First-principles data

Within LDA, cubic Li2O(311) surface (Fm-3m) (13.8-Å-thick slab) (remark: doubtful: it includes the strain energy of another functional's geometry) is found to have a surface energy of 1.72 J/m2.
monoclinic NiTi(001) surface (P2_1/m) (18.6-Å-thick slab) was studied in r2SCAN, where its surface energy equals 1.87 J/m2.